Within r2SCAN+rVV10 with HSE06 band edges, F-43m GaSb(111)A on P-3m1 Ge2Sb2Te5(0001) is found to have a valence band lineup (GaSb measured from Ge₂Sb₂Te₅) of 0.441 eV and a conduction band lineup (GaSb measured from Ge₂Sb₂Te₅) of 0.723 eV.
Within r2SCAN+rVV10 with HSE06 band edges, the Ag₃PO₄ (100) [P-43n]/SrTiO₃ (100) [Pm-3m] interface is found to have a valence band lineup (Ag₃PO₄ measured from SrTiO₃) of 0.803 eV and a conduction band lineup (Ag₃PO₄ measured from SrTiO₃) of -0.764 eV.